Fe2ScSn (Fm-3m), spin-restricted by r2SCAN => volume 14.6 Å³/atom
Cu2MgSiTe4 (C2/m) by r²SCAN+rVV10 => calculated least direct gap 0.16 eV
B4ReTa (Pmma) by r2SCAN => volume 9.7 Å³/atom
Nb3O10Tc (C2/m) by r2SCAN => magnetic moment 0.00 μB/atom
gamma′-Fe4N, double counting: fixed, bands: r2scan, kelvin: 600 by r²SCAN+DMFT at 600 K with a fixed double counting => magnetic ions' share of the states at the poorer edge of the gap by DMFT, taken as 0 if there is no gap or a wide band sets it 0.00 %, mean lasting moment of the Fe atoms by DMFT 1.59 μB
Au2O3Sb (P21/c) by r²SCAN+rVV10 => density 11.49 g/cm³, energy above competing phases 48 meV/atom, cohesive energy 4.01 eV/atom, states at Fermi level 0.14 per eV per atom
CuLaNiPd (Pmma) by r²SCAN+rVV10 => shear modulus 31.7 GPa, Young's modulus 86.6 GPa
YBiCoO4(O2) (P-1) by r²SCAN+U+rVV10 => density 6.96 g/cm³, energy above competing phases 108 meV/atom
rock-salt AsSc(100) by r2SCAN => work function 4.34 eV
FeP3Si2 (Imm2) by PBEsol => volume 17.2 Å³/atom
Cr2MnTe6V (R-3) by r2SCAN => self-consistent anisotropy field in r2SCAN 16.3 T, self-consistent magnetic hardness κ in r2SCAN 3.84, self-consistent bound on the energy product in r2SCAN 61 kJ/m³, magnetisation μ0M in r2SCAN 0.55 T
BaMn2Sb4Sm2 (I-42d) by r2SCAN (remark: 4f moments left out) => largest atomic moment 4.27 μB, magnetisation 0.00 T, lead of parallel spins over the best other order -42 meV per magnetic atom